Computed values

r2SCAN run on SnZn2Y2 (Cmmm) finished: mean Bader basin volume (Y) = 17.2 Å³, mean Bader basin volume (Zn) = 21.4 Å³, mean Bader basin volume (Sn) = 34.6 Å³